Formula & Case & Method & Remark & Stable charge across the gap of monolayer MoS2 [e] \\
\hline
Cl-substituted O dangling bond (one Hf back bond) near the amorphous HfO$_{2}$/monolayer MoS$_{2}$ interface & depth in a-HfO$_{2}$ = 2.0 Å, relative to interface 1 & HISS & one site in one model; shallow levels aren't counted & 0.00 \\
(V_O + H) near the interface of monolayer MoS$_{2}$ with an overlying amorphous Al$_{2}$O$_{3}$ film & depth in a-Al$_{2}$O$_{3}$ = 1.5 Å, relative to interface 1 & TASK & one site in one model; shallow levels aren't counted; the passivant doesn't stay bonded at the defect; includes a wider rearrangement of the stack; its depth differs with its charge & 3 \\
Cl-substituted O dangling bond (one Si back bond) near the amorphous SiO$_{2}$/monolayer MoS$_{2}$ interface & depth in a-SiO$_{2}$ = 0.5 Å, relative to interface 1 & r2SCAN+rVV10 & one site in one model; shallow levels aren't counted & 0.00 \\